DFT results

PET-OMat-S (machine-learned potential) gives InBP₂ [R3m, no. 160] ((10-10)-plane biaxial strain: -3%) an energy relative to the unstrained structure of 19.30 meV per atom and a mean biaxial stress (tension positive) of -5.558 GPa.
r2SCAN predicts that Mg2CdZnSe4 [P4/mmm] (-1.5% biaxial strain in the (110) plane) has an energy relative to the unstrained structure of 4.198 meV per atom and a mean biaxial stress (tension positive) of -2.198 GPa.